According to PBEsol, the (11-20) surface of trigonal TaNb<sub>2</sub>VN<sub>4</sub> [P3m1] (7.2 Å thick layer) has a mean NN distance of 2.071 Å, a film thickness (nucleus to nucleus) of 5.723 Å and a closest atom–atom distance of 1.908 Å.
At the HSE06 level, the (010) surface of monoclinic Sc<sub>3</sub>NO<sub>3</sub> [P2<sub>1</sub>/m] (7.8 Å thick layer) shows a mean NN distance of 2.037 Å, a film thickness (nucleus to nucleus) of 7.297 Å and a closest atom–atom distance of 1.951 Å.
At the r2SCAN level, the (010) surface of TiNi5 [Cmmm] (15.8 Å film) shows a mean NN distance of 2.462 Å, a film thickness (nucleus to nucleus) of 14.03 Å and a closest atom–atom distance of 2.438 Å.
At the PBEsol level, a thin film exposing the (100) face of Nb<sub>4</sub>SiBi<sub>2</sub> (roughly 10 angstroms thick, using the ordered phase's crystallographic axes, outermost niobium atoms replaced by vanadium) shows a mean NN distance of 2.594 Å, a geometric thickness (center to center of the outermost atoms) of 8.834 Å and a nearest-neighbour distance from a substitution site to the rest of the slab of 2.405 Å.
According to HSE06, the (11-20) surface of rhombohedral KIBr<sub>2</sub> [R-3m] (7.9 Å thick layer) has a mean NN distance of 2.850 Å, a film thickness (nucleus to nucleus) of 5.240 Å and a closest atom–atom distance of 2.696 Å.
According to HSE06, the (11-20) surface of rhombohedral KBiSe<sub>2</sub> [R3m] (6.3 Å thick layer) has a mean NN distance of 2.775 Å, a film thickness (nucleus to nucleus) of 4.993 Å and a closest atom–atom distance of 2.567 Å.
According to PBEsol, the (11-20) surface of hcp Ni [P6<sub>3</sub>/mmc] (3.7 Å thick layer) has a mean NN distance of 2.304 Å, a film thickness (nucleus to nucleus) of 2.263 Å and a closest atom–atom distance of 2.263 Å.
At the PBEsol level, a thin film exposing the (110) face of Sr<sub>2</sub>Ir (approx. thickness 8 Å, Pt instead of the outermost Ir) shows a mean NN distance of 3.050 Å, a geometric thickness (center to center of the outermost atoms) of 5.151 Å and a nearest-neighbour distance from a substitution site to the rest of the slab of 3.009 Å.
At the r2SCAN level, the (110) surface of orthorhombic TaCo [Cmcm] (4.2 Å thick layer) shows a mean NN distance of 2.447 Å, a film thickness (nucleus to nucleus) of 2.531 Å and a closest atom–atom distance of 2.384 Å.
According to PBEsol, a thin film exposing the (110) face of Y<sub>4</sub>AgAl<sub>3</sub> (approx. thickness 10 Å, Ga instead of the outermost Al) has a mean NN distance of 3.004 Å, a geometric thickness (center to center of the outermost atoms) of 7.765 Å and a nearest-neighbour distance from a substitution site to the rest of the slab of 3.016 Å.
At the r2SCAN level, the (101) surface of tetragonal ScSnTe [P4/nmm] (11.1 Å thick layer) shows a mean NN distance of 2.913 Å, a film thickness (nucleus to nucleus) of 10.49 Å and a closest atom–atom distance of 2.860 Å.
According to r2SCAN, the (100) surface of Y5Bi4Se [I4/m] (19.4 Å film) has a mean NN distance of 3.018 Å, a film thickness (nucleus to nucleus) of 19.18 Å and a closest atom–atom distance of 2.950 Å.
According to HSE06, the (100) surface of orthorhombic GaAl<sub>2</sub>As<sub>3</sub> [Pmn2<sub>1</sub>] (12.1 Å thick layer) has a mean NN distance of 2.441 Å, a film thickness (nucleus to nucleus) of 10.52 Å and a closest atom–atom distance of 2.422 Å.
According to HSE06, the (100) surface of orthorhombic RbAu<sub>2</sub>PSe<sub>4</sub> [I222] (12.8 Å thick layer) has a mean NN distance of 2.433 Å, a film thickness (nucleus to nucleus) of 12.75 Å and a closest atom–atom distance of 2.225 Å.
At the r2SCAN level, the (100) surface of tetragonal LaScP [I4/mmm] (6.3 Å thick layer) shows a mean NN distance of 2.867 Å, a film thickness (nucleus to nucleus) of 4.779 Å and a closest atom–atom distance of 2.680 Å.
According to HSE06, the (100) surface of monoclinic Ba<sub>2</sub>SbSnP [P2<sub>1</sub>/m] (14.7 Å thick layer) has a mean NN distance of 2.871 Å, a film thickness (nucleus to nucleus) of 12.04 Å and a closest atom–atom distance of 2.564 Å.
At the r2SCAN level, the (100) surface of monoclinic Pd<sub>8</sub>SbP<sub>2</sub> [C2/m] (10.6 Å thick layer) shows a mean NN distance of 2.376 Å, a film thickness (nucleus to nucleus) of 9.603 Å and a closest atom–atom distance of 2.307 Å.
According to r2SCAN, the (100) surface of orthorhombic Pt<sub>5</sub>Sn [Cmmm] (10.0 Å thick layer) has a mean NN distance of 2.753 Å, a film thickness (nucleus to nucleus) of 8.423 Å and a closest atom–atom distance of 2.717 Å.
According to r2SCAN, the (11-20) surface of hexagonal ScTaN<sub>2</sub> [P6<sub>3</sub>/mmc] (4.6 Å thick layer) has a mean NN distance of 2.021 Å, a film thickness (nucleus to nucleus) of 3.147 Å and a closest atom–atom distance of 1.931 Å.
At the HSE06 level, the (010) surface of monoclinic La<sub>2</sub>CoMnO<sub>6</sub> [P2<sub>1</sub>/c] (8.1 Å thick layer) shows a mean NN distance of 1.976 Å, a film thickness (nucleus to nucleus) of 7.508 Å and a closest atom–atom distance of 1.791 Å.
According to r2SCAN, the (100) surface of orthorhombic Ca<sub>2</sub>Ni [Cmcm] (8.3 Å thick layer) has a mean NN distance of 2.698 Å, a film thickness (nucleus to nucleus) of 7.149 Å and a closest atom–atom distance of 2.145 Å.
At the PBEsol level, a thin film exposing the (110) face of Nb<sub>4</sub>Mo (thickness ≈ 10 Å, indexed as {310} in the underlying cubic cell, Ni substituted for the outermost Nb) shows a mean NN distance of 2.606 Å, a geometric thickness (center to center of the outermost atoms) of 8.085 Å and a nearest-neighbour distance from a substitution site to the rest of the slab of 2.530 Å.
At the r2SCAN level, the (100) surface of tetragonal W<sub>6</sub>Mo [I4/mmm] (4.7 Å thick layer) shows a mean NN distance of 2.576 Å, a film thickness (nucleus to nucleus) of 3.079 Å and a closest atom–atom distance of 2.334 Å.
According to r2SCAN, the (001) surface of monoclinic AuO [C2/c] (5.1 Å thick layer) has a mean NN distance of 1.960 Å, a film thickness (nucleus to nucleus) of 3.972 Å and a closest atom–atom distance of 1.937 Å.